Simulation summary

r2SCAN gives Ga5Cr in P-1 a density of 6.14 g/cc, a cohesion energy of 2.94 eV per atom and an electronic density of states at the Fermi level N(EF) of 0.249 per eV per atom.
r2SCAN gives MoCu2O3 in Pm a net magnetization of 0.00 Bohr magnetons per atom.